Computed values

Hg4SSeTe2 (space group P-42m, #111); Stillinger-Weber (force field); lowest optical phonon at the zone centre (negative if imaginary) 53.60 cm⁻¹
LaNbS4 (space group I-4m2, #119); MACE-MPA-0 (machine-learned potential); lowest optical phonon at the zone centre (negative if imaginary) -202.7 cm⁻¹
CaNbO2S (space group P4/mmm, #123); MACE-MPA-0 (machine-learned potential); lowest optical phonon at the zone centre (negative if imaginary) -182.7 cm⁻¹
ordered Ge0.2Si0.8C (space group P3m1, #156); GFN1-xTB (tight binding); lowest optical phonon at the zone centre (negative if imaginary) 117.4 cm⁻¹
Na3PAs2I2 (space group Fmm2, #42); PET-OMAD-S (machine-learned potential); lowest optical phonon at the zone centre (negative if imaginary) 36.47 cm⁻¹
YIr5 (space group P6/mmm, #191); r2SCAN; lowest optical phonon at the zone centre (negative if imaginary) -45.31 cm⁻¹
marcasite FeS2 (space group Pnnm), -1.6% uniaxial strain along [001]; PBE; lowest optical phonon at the zone centre (negative if imaginary) 217.9 cm⁻¹
B1 NbC, -4.5% biaxial strain in the (111) plane, other dimensions held; MEAM (force field); lowest optical phonon at the zone centre (negative if imaginary) 509.4 cm⁻¹
ordered KCl0.5Br0.5 (space group R-3m, #166), -2% biaxial strain in the (0001) plane; MACE-MPA-0+D3(BJ) (machine-learned potential); lowest optical phonon at the zone centre (negative if imaginary) 85.55 cm⁻¹
CdZnAsBr (space group R3m, #160); PET-MAD-S 1.6+D3(BJ) (machine-learned potential); lowest optical phonon at the zone centre (negative if imaginary) 34.81 cm⁻¹
OsRuAs4 (space group P2/m, #10), +0.75% uniaxial strain along [001]; PET-MAD-S 1.6 (machine-learned potential); lowest optical phonon at the zone centre (negative if imaginary) 131.4 cm⁻¹
cubic VC, -1.6% biaxial strain in the (001) plane; PBEsol; lowest optical phonon at the zone centre (negative if imaginary) 545.8 cm⁻¹
trigonal Te, +0.75% biaxial strain in the (0001) plane; r²SCAN+D3(BJ); lowest optical phonon at the zone centre (negative if imaginary) 88.90 cm⁻¹
SrHfS3 (space group P3m1, #156); PET-MAD-S 1.6 (machine-learned potential); lowest optical phonon at the zone centre (negative if imaginary) 79.92 cm⁻¹
Sc3C2Cl (space group P-3m1); PET-OMAD-S (machine-learned potential); lowest optical phonon at the zone centre (negative if imaginary) 124.9 cm⁻¹
NbMo2 (space group P-3m1, #164); PBE; lowest optical phonon at the zone centre (negative if imaginary) 197.7 cm⁻¹
MoTi3Ge4 (space group R3); MACE-MPA-0 (machine-learned potential); lowest optical phonon at the zone centre (negative if imaginary) 83.05 cm⁻¹
body-centered tetragonal ZnO, -0.5% biaxial strain in the (001) plane; PBE; lowest optical phonon at the zone centre (negative if imaginary) 49.56 cm⁻¹
Ag2Hg (space group P6/mmm, #191); PBEsol; lowest optical phonon at the zone centre (negative if imaginary) -53.50 cm⁻¹
h-MgO (space group P63/mmc); PBE; lowest optical phonon at the zone centre (negative if imaginary) 287.5 cm⁻¹; mean electronic relative permittivity 2.977; long-wavelength refractive index (mean over directions) 1.725; birefringence (extraordinary less ordinary index) 0.006 [lab value: MgO (Fm-3m): electronic permittivity = 3 (from n squared), refractive index = 1.74 (at 589 nm)]
delta-WC; PET-MAD-S 1.6 (machine-learned potential); lowest optical phonon at the zone centre (negative if imaginary) 568.6 cm⁻¹
InB5N3Sb3 (space group C2, #5); PET-MAD-S 1.6+D3(BJ) (machine-learned potential); lowest optical phonon at the zone centre (negative if imaginary) -64.41 cm⁻¹
BaBiO2I (space group Cmcm, #63); SevenNet-0 (machine-learned potential); lowest optical phonon at the zone centre (negative if imaginary) 41.50 cm⁻¹
TaS2 (space group P63/mmc), on the lattice of TaSe2; PBE+D3(BJ); lowest optical phonon at the zone centre (negative if imaginary) 12.69 cm⁻¹
Ge6S5Se (space group P-3m1, #164); PET-OMAD-S (machine-learned potential); lowest optical phonon at the zone centre (negative if imaginary) -86.93 cm⁻¹
Y2GaInN4 (space group I-4m2, #119), on the lattice of Y2ScInN4; PBE; lowest optical phonon at the zone centre (negative if imaginary) -198.4 cm⁻¹
Cr2Tl (space group I4/mmm, #139), +1.5% uniaxial strain along [001], other dimensions held; PBE; lowest optical phonon at the zone centre (negative if imaginary) 106.1 cm⁻¹
Hg2Cd3S4Se (space group R3m, #160); Stillinger-Weber (force field); lowest optical phonon at the zone centre (negative if imaginary) 38.47 cm⁻¹
Ta2S5 (space group Cmmm, #65); MACE-MPA-0 (machine-learned potential); lowest optical phonon at the zone centre (negative if imaginary) -116.5 cm⁻¹
AgGaTi2O6 (space group P4/mmm, #123); MACE-MPA-0 (machine-learned potential); lowest optical phonon at the zone centre (negative if imaginary) -199.3 cm⁻¹
WMoS2Te2 (space group P3m1, #156), +3% biaxial strain in the (0001) plane; PBE+D3(BJ); lowest optical phonon at the zone centre (negative if imaginary) 29.33 cm⁻¹
HfRh3 (space group Pm-3m, #221), at 10 GPa; PBEsol; lowest optical phonon at the zone centre (negative if imaginary) 149.3 cm⁻¹